Computed values

Formula  System  Method  Remark  Preferred charge state for a Fermi level at the valence band top of amorphous In$_3$GaZn$_2$O$_8$ [e]  Stable charge q with the Fermi energy at the amorphous In$_3$GaZn$_2$O$_8$ conduction-band edge [e]
interstitial O near the interface of amorphous HfO2 on amorphous In3GaZn2O8  1.4 Å into the amorphous HfO2 from interface 2, bonded to 2 Hf + 1 O at charge 0, bonded to 2 Hf + 1 Zn at charge -2  HISS  one site in one model; shallow levels aren't counted; the defect moves or rebonds away from this site  0.00  -2